First-principles data

r2SCAN+rVV10 run on amorphous Ga11Ge40Se49 (at.%) (remark: a learned potential made the glass) finished: harmonic heat capacity at 100 K = 0.229 J/(g K), harmonic heat capacity at 150 K = 0.275 J/(g K), harmonic heat capacity at 200 K = 0.297 J/(g K), harmonic heat capacity at 250 K = 0.308 J/(g K), harmonic heat capacity at 300 K = 0.315 J/(g K), harmonic heat capacity at 400 K = 0.321 J/(g K)
r2SCAN+rVV10 run on amorphous (TiO2)0.525(Ta2O5)0.25(SiO2)0.137(BaO)0.088 (remark: a learned potential made the glass) finished: harmonic heat capacity at 500 K = 0.489 J/(g K), harmonic heat capacity at 600 K = 0.509 J/(g K)
r²SCAN run on amorphous Fe56Ti20B24 (at.%) (remark: a learned potential made the glass) finished: harmonic heat capacity at 100 K = 0.239 J/(g K), harmonic heat capacity at 150 K = 0.347 J/(g K), harmonic heat capacity at 200 K = 0.414 J/(g K), harmonic heat capacity at 250 K = 0.456 J/(g K), harmonic heat capacity at 300 K = 0.485 J/(g K), harmonic heat capacity at 400 K = 0.519 J/(g K)
r2SCAN+rVV10 run on amorphous In6Ge46Se48 (at.%) (remark: a learned potential made the glass) finished: harmonic heat capacity at 500 K = 0.313 J/(g K), harmonic heat capacity at 600 K = 0.315 J/(g K)
r2SCAN+rVV10 run on amorphous (ZrO2)0.546(TiO2)0.361(Bi2O3)0.093 (remark: a learned potential made the glass) finished: harmonic heat capacity at 100 K = 0.173 J/(g K), harmonic heat capacity at 150 K = 0.267 J/(g K), harmonic heat capacity at 200 K = 0.339 J/(g K), harmonic heat capacity at 250 K = 0.392 J/(g K), harmonic heat capacity at 300 K = 0.431 J/(g K), harmonic heat capacity at 400 K = 0.479 J/(g K)
r²SCAN run on amorphous Zr62Ni21Cu17 (at.%) (remark: a learned potential made the glass) finished: harmonic heat capacity at 100 K = 0.222 J/(g K), harmonic heat capacity at 150 K = 0.265 J/(g K), harmonic heat capacity at 200 K = 0.284 J/(g K), harmonic heat capacity at 250 K = 0.294 J/(g K), harmonic heat capacity at 300 K = 0.299 J/(g K), harmonic heat capacity at 400 K = 0.305 J/(g K)
r2SCAN+rVV10 run on amorphous Ge20Te45S35 (at.%) (remark: a learned potential made the glass; the alloy has partly unmixed) finished: harmonic heat capacity at 100 K = 0.198 J/(g K), harmonic heat capacity at 150 K = 0.236 J/(g K), harmonic heat capacity at 200 K = 0.258 J/(g K), harmonic heat capacity at 250 K = 0.270 J/(g K), harmonic heat capacity at 300 K = 0.278 J/(g K), harmonic heat capacity at 400 K = 0.287 J/(g K)
r2SCAN+rVV10 run on amorphous Ge8Sb55S37 (at.%) (remark: a learned potential made the glass) finished: harmonic heat capacity at 100 K = 0.202 J/(g K), harmonic heat capacity at 150 K = 0.240 J/(g K), harmonic heat capacity at 200 K = 0.260 J/(g K), harmonic heat capacity at 250 K = 0.271 J/(g K), harmonic heat capacity at 300 K = 0.278 J/(g K), harmonic heat capacity at 400 K = 0.285 J/(g K)
r2SCAN+rVV10 run on amorphous As39Ge6Te55 (remark: a learned potential made the glass) finished: harmonic heat capacity at 100 K = 0.186 J/(g K), harmonic heat capacity at 150 K = 0.211 J/(g K), harmonic heat capacity at 200 K = 0.223 J/(g K), harmonic heat capacity at 250 K = 0.229 J/(g K), harmonic heat capacity at 300 K = 0.232 J/(g K), harmonic heat capacity at 400 K = 0.236 J/(g K)
r2SCAN+rVV10 run on amorphous Hf60Sr33Ti7 oxide (remark: a learned potential made the glass) finished: harmonic heat capacity at 100 K = 0.146 J/(g K), harmonic heat capacity at 150 K = 0.209 J/(g K), harmonic heat capacity at 200 K = 0.256 J/(g K), harmonic heat capacity at 250 K = 0.290 J/(g K), harmonic heat capacity at 300 K = 0.315 J/(g K), harmonic heat capacity at 400 K = 0.346 J/(g K)
r2SCAN+rVV10 run on amorphous Si51Ca31P18 oxide (remark: a learned potential made the glass) finished: harmonic heat capacity at 500 K = 0.923 J/(g K), harmonic heat capacity at 600 K = 0.976 J/(g K)
r2SCAN+rVV10 run on amorphous Si58Al16Ti15B11 oxide (remark: a learned potential made the glass; the cells have voids) finished: harmonic heat capacity at 100 K = 0.268 J/(g K), harmonic heat capacity at 150 K = 0.418 J/(g K), harmonic heat capacity at 200 K = 0.545 J/(g K), harmonic heat capacity at 250 K = 0.651 J/(g K), harmonic heat capacity at 300 K = 0.739 J/(g K), harmonic heat capacity at 400 K = 0.872 J/(g K)
r2SCAN+rVV10 run on amorphous 30Li2O·70GeO2 (remark: a learned potential made the glass) finished: harmonic heat capacity at 100 K = 0.254 J/(g K), harmonic heat capacity at 150 K = 0.392 J/(g K), harmonic heat capacity at 200 K = 0.501 J/(g K), harmonic heat capacity at 250 K = 0.586 J/(g K), harmonic heat capacity at 300 K = 0.650 J/(g K), harmonic heat capacity at 400 K = 0.737 J/(g K)
r²SCAN run on amorphous Fe65B24Ni11 (remark: a learned potential made the glass) finished: harmonic heat capacity at 500 K = 0.516 J/(g K), harmonic heat capacity at 600 K = 0.526 J/(g K)
r²SCAN run on amorphous Co83Cr5B12 (at.%) (remark: a learned potential made the glass; some cells are partly ordered) finished: harmonic heat capacity at 500 K = 0.452 J/(g K), harmonic heat capacity at 600 K = 0.458 J/(g K)
r2SCAN+rVV10 run on amorphous In16P12Te72 (at.%) (remark: a learned potential made the glass) finished: harmonic heat capacity at 100 K = 0.173 J/(g K), harmonic heat capacity at 150 K = 0.193 J/(g K), harmonic heat capacity at 200 K = 0.203 J/(g K), harmonic heat capacity at 250 K = 0.208 J/(g K), harmonic heat capacity at 300 K = 0.211 J/(g K), harmonic heat capacity at 400 K = 0.214 J/(g K)